Computed values

1. gaseous ScCp3: PBE0-D3(BJ) shortest Sc-C coordination bond length, central Sc to ligand C 2.518 Å, longest Sc–C distance, centre to ligand 2.637 Å, IAO atomic charge at the Sc centre 1.33 e, Q_Bader(Sc), central atom 1.83 e
2. gaseous ScCp2F: PBE0-D3(BJ) r_min(Sc–C), centre to ligand 2.464 Å, longest Sc–C distance from central atom to ligand 2.491 Å, R(Sc-F), central atom-ligand 1.870 Å, IAO atomic charge at the Sc centre 1.42 e, net atomic charge of the central scandium atom by Bader partitioning 1.93 e
3. gaseous ScCp3⁻, doublet, anion of: tris(cyclopentadienyl)scandium: ωB97X-D3(BJ) center-to-ligand d_min(Sc–C) 2.617 Å, longest Sc–C distance from the central atom to a ligand 2.635 Å, Cnt–Sc–Cnt angle (Cnt = cyclopentadienyl centroid) 120 deg
4. gaseous Sc(EtCp)3: PBE0-D3(BJ) r_min(Sc–C), centre to ligand 2.494 Å, longest Sc–C distance from central atom to ligand 2.660 Å, IAO atomic charge at the Sc centre 1.32 e, net atomic charge of the central scandium atom by Bader partitioning 1.82 e
5. gaseous Sc(C5Me5)3: PBE0-D3(BJ) r_min(Sc–C), centre to ligand 2.405 Å, longest Sc–C distance from central atom to ligand 4.138 Å, IAO atomic charge at the Sc centre 1.29 e, net atomic charge of the central scandium atom by Bader partitioning 1.81 e
6. gaseous ScCp2(NH2): PBE0-D3(BJ) r_min(Sc–C), centre to ligand 2.470 Å, longest Sc–C distance from central atom to ligand 2.485 Å, R(Sc-N), central atom-ligand 2.002 Å, IAO atomic charge at the Sc centre 1.30 e, net atomic charge of the central scandium atom by Bader partitioning 1.86 e
7. gaseous Sc(MeCp)3⁻, doublet, anion of: tris(methylcyclopentadienyl)scandium: ωB97X-D3(BJ) center-to-ligand d_min(Sc–C) 2.615 Å, longest Sc–C distance from the central atom to a ligand 2.634 Å, MeCp-Sc-MeCp angle 120 degrees